Q: What does r²SCAN+rVV10 give for the antipolar Pbca phase of HfO2 with La substituted on 6.25% of the cation sites and 1.56% of the O sites vacant for charge compensation (clamped to the polar phase's (001) plane at -3% biaxial strain, in its own lowest orientation, one quasi-random Hf30La2O63 cell)?
A: The effective coordination of La atoms is 6.4, the average bond length l_av of La is 2.376 Å, the effective coordination of Hf atoms is 6.7, the average bond length l_av of Hf is 2.126 Å, the effective coordination of O atoms is 3.4 and the average bond length l_av of O is 2.129 Å.

Q: What does r²SCAN+rVV10 give for polar orthorhombic (Pca21) HfO2 with La on 12.5% of the cation sites and compensating vacancies on 3.12% of the O sites, with the dopants filling adjacent cation planes in turn, normal to the polar phase's b axis (stress-free, Hf28La4O62 cell)?
A: The effective coordination of La atoms is 6.8, the average bond length l_av of La is 2.392 Å, the effective coordination of Hf atoms is 6.5, the average bond length l_av of Hf is 2.130 Å, the effective coordination of O atoms is 3.3 and the average bond length l_av of O is 2.143 Å.

Q: What does r²SCAN+rVV10 give for lanthanum and phosphorus co-doped tetragonal-phase HfO2 (P42/nmc), at 6.25% and 6.25% of cation sites, respectively (stress-free, one quasi-random Hf28La2P2O64 cell) (remark: the tetragonal cell is distorted, and is tetragonal only on average)?
A: The effective coordination of La atoms is 7.7, the average bond length l_av of La is 2.423 Å, the effective coordination of Hf atoms is 6.3, the average bond length l_av of Hf is 2.123 Å, the effective coordination of P atoms is 4.0 and the average bond length l_av of P is 1.559 Å.